[WC] TaNbWRu (F-43m), (1 1 0) slab, 4.5 Å film: average DOS within approximately ±0.2 eV of the Fermi level = 1.062 states/eV per atom
[PBEsol+D3(BJ)] InNH5OF4 (P-1), neutral H vacancy (site 3 of 5), 24-atom cell: total spin magnetic moment of the cell = 1 Bohr magnetons, maximum local spin moment = 0.316 Bohr magnetons